| Compound | Symmetry | System | Functional | Remark | Highest zone-center phonon [cm⁻¹] |
|---|---|---|---|---|---|
| tetragonal Ba<sub>2</sub>IrZnN | #123 | -2% uniaxial strain along [110] | DFT (r2SCAN) | without LO-TO splitting | 789 |
| Mo2PtCo | Pmm2 | - | DFT (PBEsol) | without LO-TO splitting | 251 |
| tetragonal CsKRb<sub>2</sub>Mg<sub>4</sub>As<sub>4</sub> | #107 | - | DFT (r2SCAN) | without LO-TO splitting | 312 |
| cubic NbCo<sub>4</sub>Al | #216 | -0.75% uniaxial strain along [001] | hybrid DFT (HSE06) | without LO-TO splitting | 401 |